r2SCANh predicts that RaTi6O13 [P-1, #2] has a calculated direct band gap of 4.05 eV, a calculated energy gap including spin-orbit interaction of 3.99 eV, a ρ_calc of 5.17 g/cm^3 and a decomposition energy ΔE_d (compound minus competing phases) of 0 meV per atom.
r2SCAN+rVV10, from the Fermi surface predicts that In3Te2 [R-3m, #166] has a direction-averaged plasma frequency of 3.92 eV.
ensemble Monte Carlo (on r2SCAN's valleys corrected by HSE06, with an input set by hand) predicts that Ag2HgSiSe3S [Cm, #8] (bands: hse06, direction: fastest, kelvin: 300, field: 100, length: 50, deformation: 0.6) (remark: with an input chosen by hand, with imaginary phonons left out) has a MC-simulated electron mobility μ_n along the applied field of 570 cm²/(V s).
HSE06 gives Mg2TaN3 [Cmc21, #36] an E_form of -1.1 eV per atom.